DFT results

InGaZnO4 (P2/m), N on O's site next to interstitial F, an ordered alloy by HSE (remark: N_O–F_i(0) can rearrange into a lower defect; the host may rearrange around N_O–F_i(0); N_O–F_i can rearrange into a lower defect) => acceptor level (−/0) above Ev 2.27 eV, acceptor level (−/0) below Ec 0.71 eV
C (Fd-3m), interstitial Na by r²SCAN with HSE06 band edges (remark: further charges may be stable) => luminescence band width at 300 K for capture of a hole by the defect with charge 0 0.69 eV
monoclinic Cs3NaPt2(CN)8·3H2O (C2/c), (1 1 -1) surface, terminated by N over C, NH, Cs (out of CsC), C, H, Pt (out of PtN), half a layer of C2O2, N (out of PtN), C (out of CsC), Cs, N and H, from the bulk band edges by r²SCAN+rVV10 => electron affinity (EA) 3.64 eV
beta-MoB2 (R-3m), (0001) surface, terminated by 2 B over Mo by r²SCAN => work function φ 6.41 eV